formula & space group & case & theory & E_f [eV/atom] \\
\hline
CdMg₂As₂ & P3̄m1 & - & r²SCAN+rVV10 & -0.51 \\
TlSbSe₂ & R3̄m & - & r²SCAN+rVV10 & -0.38 \\
Mo₃N₄ & Pnnm & - & DFT (r2SCAN) & -0.55 \\
CuNiSrP₂ & I4̄m2 & - & DFT (r2SCAN) & -0.73 \\
Al₆CuGe₂ & P6̄2m & - & DFT (r2SCAN) & 0.06 \\
PtCsBS₃ & Cmcm & - & HSEsol & -0.65 \\
GaNi₃Ge₂ & P6/mmm & - & DFT (PBEsol) & -0.38 \\
Hf7Zr8GeO32 & P-42m & no spin & hybrid DFT (HSE06) & -3.47 \\
Ga₃Mg₃N₅ & R3m & - & hybrid DFT (HSE06) & -0.60 \\
NbTiCN & R3m & - & DFT (r2SCAN) & -1.23 \\
Y₅C₁₈P₄ & P3̄m1 & - & r²SCAN+rVV10 & -0.57 \\
CuLiO₂ & I4₁/amd & - & hybrid DFT (HSE06) & -1.01 \\